Task: estimate the PBEsol result for the (010) surface of Ta5Mo3 (C2/m) (8.0 Å film).
Answer: density of states within about 0.2 eV of the Fermi level 1.085 states/eV per atom

Q: What does HSE06 give for Sr₆Pt₂Pd (P3̄1m)?
A: The density of states within about 0.2 eV of the Fermi level is 0.416 states/eV per atom.